Compound, Space group, Case, Theory, Result
W2BeF8, "C2, No. 5", -, r²SCAN+U, net moment 0.00 μB per atom
TlCuZrSe3, Cmcm, -, HSE, calculated least direct gap 1.12 eV; density 6.79 g/cm³; energy above competing phases -17 meV/atom
MnCsCl4, "R-3, No. 148", -, PBE+U, net moment 0.67 μB per atom
TiSrF5, "C2/c, No. 15", -, r²SCAN, energy of formation -3.90 eV per atom
Ca4SbAsO, "I4mm, No. 107", -, r²SCAN, energy of formation -1.91 eV per atom
V2NiO6, "P2_1/c, No. 14", -, GGA-PBEsol, calculated least direct gap 0.62 eV
BeScB, "P6_3/mmc, No. 194", (11-22)-oriented surface, r²SCAN, work function 2.97 eV
BeMnY, "P6_3/mmc, No. 194", -, r²SCAN, net moment 1.29 μB per atom
PtNiCr6, "Pm-3, No. 200", -, r²SCAN, density 8.95 g/cm³; energy above competing phases 128 meV/atom; cohesive energy 3.90 eV/atom; states at Fermi level 0.62 per eV per atom
Mn3NiO5, "Cmcm, No. 63", -, r²SCAN+U, largest atomic moment 4.00 μB; magnetisation 0.00 T; lead of parallel spins over the best other order -19 meV per magnetic atom
HfK2S3, "C2/m, No. 12", "gap: HSE06, wavelength: 589, thickness: 500", "an independent-particle absorption spectrum (r²SCAN, shifted to HSE06's gap)", calculated height of the onset of absorption above the band gap 0.18 eV; refractive index at 589 nm 2.35; birefringence at 589 nm 0.108
IrNaCs2F6, "Fm-3m, No. 225", "gap: G0W0, wavelength: 589, thickness: 500", "an independent-particle absorption spectrum with spin-orbit coupling (PBE, with G0W0's shift)", calculated height of the onset of absorption above the band gap with spin-orbit coupling 0.42 eV; spread of the onset of absorption between polarisations with spin-orbit coupling 0.00 eV; absorption coefficient at 589 nm with spin-orbit coupling 0.00 per μm; limiting solar efficiency of a film 500 nm thick with spin-orbit coupling 0.0 %; refractive index at 589 nm with spin-orbit coupling 1.57; birefringence at 589 nm with spin-orbit coupling 0.000
Ti7Mn5O16, "P-1, No. 2", -, r²SCAN+U, volume 11.6 Å³ per atom
Mn2Cr2Ge2N, "I-4m2, No. 119", -, r²SCAN+rVV10, density 6.30 g/cm³; energy above competing phases 97 meV/atom; cohesive energy 4.18 eV/atom; states at Fermi level 0.37 per eV per atom
AlCoY2O6, "P2_1/c, No. 14", -, GGA-PBE, shear modulus 102 GPa; Young's modulus 259 GPa
Hg6S3F2, Fmm2, -, r²SCAN+D4, net moment 0.00 μB per atom
Ba2NaIO6, "Fm-3m, No. 225", -, HSE, volume 14.5 Å³ per atom
Mn2Rb2OSe2, "I4/mmm, No. 139", -, r²SCAN, net moment 0.00 μB per atom
Lu2SrO4, "P2/m, No. 10", -, r²SCAN, density 7.34 g/cm³; energy above competing phases 154 meV/atom; cohesive energy 6.56 eV/atom
K2AgCuCl6, P21/c, -, HSE, calculated band gap 0.00 eV
Be3Cd2Si5P10, C2, -, GGA-PBE, calculated band gap 1.15 eV
Mo2TiMgO6, "Imm2, No. 44", -, r²SCAN+U, density 5.12 g/cm³; energy above competing phases 188 meV/atom
ThSO7Te, "P2_1/c, No. 14", -, HSE, calculated least direct gap 5.67 eV; calculated band gap with spin-orbit coupling 5.50 eV
ZrMgN2, "I4_1/amd, No. 141", -, HSE, energy of formation -1.49 eV per atom
Rh2SF, "P-6m2, No. 187", -, GGA-PBE, bulk modulus 116 GPa
MnMgCl4, "P2/m, No. 10", "u: 6.2, double counting: following, kelvin: 600", "PBEsol+DMFT at 600 K with U = 6.2 eV, paramagnetic", paramagnet's gap by DMFT 5.2 eV; paramagnet's largest lasting local moment along one axis by DMFT 4.9 μB; largest instantaneous local moment along one axis by DMFT 4.88 μB
PaCBr, "P4/nmm, No. 129", -, r²SCAN+rVV10, calculated least direct gap 1.34 eV
Nb3LaO6, "R32, No. 155", -, "G0W0 from r²SCAN, before the exciton", "calculated band gap by G0W0, before the exciton 1.79 eV"
LiNiPO4F, "P-1, No. 2", -, r²SCAN, energy of formation -2.12 eV per atom
TiCaN2, "P4/nmm, No. 129", -, GGA-PBE, calculated band gap 0.83 eV
Mn3Cs2S4, "C222, No. 21", -, r²SCAN, bipolar splitting 0.19 eV
Hf2S, "P6_3/mmc, No. 194", -, r²SCAN+D4, volume 19.0 Å³ per atom